Computed values

formula  case  functional  remark  Ge-Cl distance at the transition state (a bond that the reaction forms) [Å]  Ge-H distance at the transition state (a bond that the reaction forms) [Å]  Cl-H distance at the transition state (a bond that the reaction breaks) [Å]  Ge-Ge distance at the transition state (a bond that the reaction breaks) [Å]  lower bound on the transition state's imaginary frequency [cm-1]
Ge(111), with one Br on each top Ge atom  etch step (*Ge)2GeBr2 + HCl(g) → (*Ge)GeBr2Cl + *GeH (HCl breaking the Ge-Ge back bond; once the site has reacted with 1 Br2), 1.25 nm² cell  r2SCAN+rVV10  an adsorbed atom starts beneath the surface; includes the strain of a crowded layer; other bonds change too; the saddle covers only a later part of the step  2.48  1.69  1.77  5.70  332